Calculated properties

Crystal; Space group; System; Theory; Remark; Result; expt.
SnGeSi₁₄; Cm; neutral copper in an interstitial position (Cuᵢ), supercell size: 48 atoms; HSE06 hybrid DFT; -; theoretical energy gap between occupied and unoccupied states 0.000 eV; -
CaLa2Ni2; Cmmm; (110) surface, 12.1 Å film; MS-PBEl; -; density of states N(E) averaged over approximately E_F ± 0.2 eV 1.030 states/eV per atom; -
TiB; Pnma; aluminum replacing boron (Al_B), sublattice concentration 1/16; DFT-LDA; doubtful: it includes the strain energy of another functional's geometry; substitution energy 2.94 eV; -
Ti6FeCo; C2/m; -; MACE-MPA-0 (machine-learned potential); -; mean atomic volume 14.8 A^3/atom; -
Sc₂TiMnSi₂; P-4m2; (001) facet, 14.1 Å slab; MS0; doubtful; "density of states N(E) averaged over approximately E_F ± 0.2 eV 0.595 states/eV per atom; spin polarisation near the Fermi level -8.79 %; maximum site-projected spin moment 2.450 μ_B"; -
Nb₄Mn₃Fe; Pmmm; neutral vacancy on the manganese sublattice (V_Mn) (site 1 of 2), 32 atoms per supercell, pure elements as reference; r2SCAN meta-GGA; -; formation energy E_f 1.45 eV; -
SrPdF₆; R-3; sulfur replacing fluorine (S_F), sublattice concentration 1/24; MS-B86bl; -; "net μ_spin per cell 1.001 μ_B; maximum site-projected spin moment 0.541 μ_B"; -
Sc₂BiSe; R-3m; -; r²SCAN+D3(BJ)-ATM; -; density of states N(E) averaged over approximately E_F ± 0.4 eV 0.482 states/eV per atom; -
La2YB6; R-3m; -; RPA@r²SCAN; doubtful: it includes the strain energy of another functional's geometry; formation enthalpy -0.33 eV/atom; -
SrMgZn₂; R-3m; (11-20) facet, 9.2 Å slab; DFT-LDA; -; workfunction 3.58 eV; -
Bi₃InSe₆; P2₁/m; -; r2SCAN meta-GGA; -; "lattice parameter a 12.51 Å; unit-cell parameter b 4.164 Å; length of lattice vector c 12.73 Å; angle β between the conventional lattice vectors a and c 100.9 degrees"; -
CaMgAuAl; C2/m; (001) facet, 15.1 Å slab; optPBE-vdW; -; workfunction 3.45 eV; -
ZrWMo2S8; P-6m2; neutral S vacancy (site 4 of 4), 36-atom cell; rVV10; -; density of states N(E) averaged over approximately E_F ± 0.4 eV 0.222 states/eV per atom; -
NiAgCu₂Al₆; P3m1; gold replacing nickel (Au_Ni), sublattice concentration 1/4; HSE06 hybrid DFT; -; density of states N(E) averaged over approximately E_F ± 0.4 eV 0.235 states/eV per atom; -
Cs₂TlRhCl₆; Fm-3m; tellurium replacing chlorine (Te_Cl), sublattice concentration 1/24; SOGGA11-X; -; "theoretical maximum gap around the Fermi energy 2.962 eV; theoretical energy gap between occupied and unoccupied states 2.962 eV; net μ_spin per cell 1 μ_B; maximum site-projected spin moment 0.582 μ_B"; -
beta-V₂O₅; P2₁/m; gadolinium replacing vanadium (Gd_V) (9-fold site), sublattice concentration 1/8; rVV10; doubtful; substitution energy -0.33 eV; -
Ti₃InN₂; P6₃/mmc; neutral vacancy on the nitrogen sublattice (V_N), supercell size: 48 atoms; r2SCAN meta-GGA; -; "mean outward displacement of first-shell atoms from the defect site 0.050 Å; maximum change in position of a host atom 0.064 Å"; -
Ti₄N; Cmmm; arsenic replacing nitrogen (As_N), sublattice concentration 1/6; SOGGA; -; density of states N(E) averaged over approximately E_F ± 0.4 eV 0.940 states/eV per atom; -
Co₂NiB; I-4; (110) facet, 11.8 Å slab; HISS; doubtful: it includes the strain energy of another functional's geometry; γ_surf 1.96 J m-2; -
Ag2HgSiS4; I-42m; Sb substituting for Hg, 1 in 4; r²SCAN+D3(BJ)-ATM; doubtful: the moment doesn't fit the electron count, so bands are partly filled on this k-mesh; "net μ_spin per cell 0.524 μ_B; maximum site-projected spin moment 0.192 μ_B"; -
TaWMo4Al2; R-3m; neutral Al vacancy, 32-atom cell, from the pure elements; DFT (PBEsol); doubtful; formation energy E_f 2.54 eV; -
Ni₇In₃; C2/m; -; DFT (PBEsol); -; mean atomic volume 13.0 A^3/atom; -
GaAlSb₂; Pmn2₁; (100) facet, 8.7 Å slab; HSEsol+SOC; -; CBM depth below vacuum 3.76 eV; -
zinc-blende CdSe; -; -; HSE06 hybrid DFT; -; orientationally averaged effective hole mass (harmonic average) 0.256 m₀; CdSe (P63mc): hole mass = 0.6 m_e